DFT results

Na2PuSnS4 (space group #10) by DFT (r2SCAN) -> resistivity times mean free path along worst axis 461 ×10⁻¹⁶ Ω m²
Sc3RhCu2 (space group P-3m1) by DFT (r2SCAN) -> resistivity times mean free path along worst axis 12.8 ×10⁻¹⁶ Ω m²
Y4NiSe3 (space group #65) by DFT (r2SCAN) -> resistivity times mean free path along worst axis 47.5 ×10⁻¹⁶ Ω m²
Ni2Pd2Zn3 (space group #166) by DFT (r2SCAN) -> resistivity times mean free path along worst axis 10.7 ×10⁻¹⁶ Ω m²
Ti6RhP2 (space group #189) by DFT (r2SCAN) -> resistivity times mean free path along worst axis 22.3 ×10⁻¹⁶ Ω m²
BaCa2Ag2 (space group #11) by DFT (r2SCAN) -> resistivity times mean free path along worst axis 38.4 ×10⁻¹⁶ Ω m²
Pd6Cu5As (space group #71) by DFT (r2SCAN) -> resistivity times mean free path along worst axis 18.8 ×10⁻¹⁶ Ω m²
Sc5Mg4Zr (space group #123) by DFT (r2SCAN) -> resistivity times mean free path along worst axis 53.6 ×10⁻¹⁶ Ω m²